1. intermediate of the gas-phase reaction Hf(CH3O)3Cp + Si(OH)3(Si(OH)3) → Hf(Si(OH)3)(CH3O)2Cp + Si(OH)3(OCH3), singlet, whose only reacting bonds are the old Hf-O and the new Si-O; second reactant: a molecular model of an oxygen vacancy, which is an Si-Si bond; surface modeled: silica: ωB97X-D3(BJ) Hf–O distance (bond broken in the reaction) 2.38 angstrom, Mayer bond order for the hafnium–oxygen bond that undergoes cleavage in the reaction 0.27, length of the Si-Si bond cleaved in the reaction 3.57 angstrom, MBO(Si–Si), bond broken by the reaction 0.00, r(Hf–Si) for the bond made in the reaction 3.55 angstrom, Mayer bond index of the Hf-Si bond that the reaction creates 0.08